Formula  Symmetry  Functional  Result
Pd5Si  C2/m  DFT-r2SCAN  formation energy -0.35 eV per atom
A-site-ordered perovskite GdCu3Fe4O12  -  r²SCAN+U  electron DOS mass m_de 28 m₀; effective DOS N_c (T = 300 K) 3.8e+21 per cm³; gap to the next-higher conduction band in the same spin channel 0.00 eV; effective hole mass 2.4 m₀; m_dh* 5.3 m₀; N_v at 300 K 3.1e+20 per cm³
Sc8MgAg2  C2/m  DFT-r2SCAN  saturation magnetisation μ_0M_s 0.12 T; spin polarization at E_F 14 %
La3CF5  C2/c  DFT-r2SCAN  K_0 86 GPa